Calculated properties

Within BLYP, KLaNb2Se6 (P4/mmm, no. 123) (remark: doubtful: it includes the strain energy of another functional's geometry) is found to have a formation energy of -1.10 eV/atom.

Within DFT-PBEsol, Sc2Ti2Se7 (C2/m, no. 12) is found to have a mean distance from the Se site to its first shell of neighbours of 2.543 Å.

CuGeSb2S5 (P3m1, no. 156) was studied in PBE+SOC, where its calculated band gap equals 0.00 eV.

rock-salt yttrium mononitride (+1.6% uniaxial strain along [110], other dimensions held) was studied in DFT-PBE, where its mean distance to the nearest neighbour equals 2.448 Å, its shortest distance from N to its first shell of neighbours equals 2.448 Å and its longest distance from N to its first shell of neighbours equals 2.468 Å.

Li5NCl2 (R-3m, no. 166) (+0.75% uniaxial strain along [1-100]) was studied in DFT-r2SCAN, where its static dielectric constant equals 9.9.

Within DFT-r2SCAN, indium(I) selenide (I4/mmm, no. 139) (remark: doubtful: it relaxed to a cell whose proportions differ from the given one's by over 8%) is found to have a volume of 31.6 Å³/atom.

Within Stillinger-Weber (force field), CdZnS2 (R3m, no. 160) (-1.5% biaxial strain in the (10-10) plane) (remark: without LO-TO splitting) is found to have a highest zone-center phonon of 464 cm-1.

aluminium tantalate (Pc, no. 7) (on the lattice of ScTaO4) was studied in DFT (LDA), where its calculated band gap equals 2.84 eV.